Computed values

2H-AgCoO2
functional: r2SCAN+rVV10
net magnetic moment: 0.00 μB/atom

ZrRh2Au in P4/mmm
functional: r2SCAN meta-GGA
remark: the magnetic order is undecided
net magnetic moment: 0.09 μB/atom